Calculated properties

Within r²SCAN ΔSCF, the Au–In complex (Au<sub>Si</sub>–In<sub>Si</sub>) in diamond cubic elemental silicon (charge -2, atom: Au with 3 Si at 2.35 Å and 1 In at 2.71 Å, part of the defect) (remark: such values missed their lab check, which had only other elements; the reference defect: the ground state's spin is unsure; one k-point can split like atoms by about 0.3 eV; the frozen core may make Au's shifts too large) is found to have an initial-state term of ΔE<sub>B</sub>(Au 4f) (reference: Au on the Si site, defect charge -1) of -0.78 eV.